DFT results

| formula | symmetry | case | functional | remark | result |
|---|---|---|---|---|---|
| Sc2Rh4ZnSn | R-3m | In substituting for Zn, 1 in 4 | LDA | - | electronic density of states near the Fermi level (within about 0.4 eV) 0.441 states/eV per atom |
| PdGa4Al | I4/mcm | neutral Ga-on-Pd antisite, 24-atom cell | mBEEF | doubtful | electronic density of states near the Fermi level (within about 0.4 eV) 0.287 states/eV per atom |
| Mg5YAg6 | P2/m | In substituting for Mg (site 1 of 3), 20% In | LDA | - | electronic density of states near the Fermi level (within about 0.4 eV) 0.291 states/eV per atom |
| tetragonal TiAgZn6 | P4/mmm, No. 123 | substitutional Sc on the Ti site, 1 of 4 replaced | HSE06 | - | electronic density of states near the Fermi level (within about 0.4 eV) 0.289 states/eV per atom |
| trigonal HfTa5N6 | P-3m1, No. 164 | neutral missing N atom (site 1 of 3), simulation box of 48 atoms | HSE06 | - | electronic density of states near the Fermi level (within about 0.4 eV) 0.247 states/eV per atom |
| Ba3ScZr2O9 | P-3m1 | - | LDA | - | electronic density of states near the Fermi level (within about 0.4 eV) 0.588 states/eV per atom |
| tetragonal Ta2MoPd | P4/mmm, No. 123 | substitutional Fe on the Mo site, 1 of 8 replaced | r²SCAN | - | electronic density of states near the Fermi level (within about 0.4 eV) 0.785 states/eV per atom; DOS spin polarization near EF 1.03 %; total spin magnetic moment of the cell 1.842 μB; largest atomic spin magnetic moment 2.253 μB |
| trigonal TiMoS2Se2 | P3m1, No. 156 | substitutional Cl on the S site (next to 3 Ti), 1 of 8 replaced | r²SCAN | - | electronic density of states near the Fermi level (within about 0.4 eV) 0.321 states/eV per atom |
| monoclinic Sc6As2PSb3 | C2/m, No. 12 | - | r2SCAN+SOC | - | electronic density of states near the Fermi level (within about 0.4 eV) 0.184 states/eV per atom; ΔH_mix relative to Sc2AsSb (R-3m) and Sc2PSb (R-3m) 1.676 meV per atom |
| tetragonal ZrRhAl2 | P4/mmm, No. 123 | neutral missing Al atom, simulation box of 32 atoms | PBEsol | - | electronic density of states near the Fermi level (within about 0.4 eV) 0.607 states/eV per atom |
| cubic Sr2TiCrO6 | Fm-3m, No. 225 | substitutional Cl on the O site, 1 of 24 replaced | TASK | - | electronic density of states near the Fermi level (within about 0.4 eV) 0.202 states/eV per atom; DOS spin polarization near EF 99.97 %; total spin magnetic moment of the cell 9 μB; largest atomic spin magnetic moment 2.686 μB |
| tetragonal NaPdTl2F6 | I4/mmm, No. 139 | substitutional Ge on the Tl site, 1 of 6 replaced | r²SCAN | doubtful: the average over energy may be far from the value at the Fermi level itself, and can even change the other way | electronic density of states near the Fermi level (within about 0.4 eV) 0.215 states/eV per atom |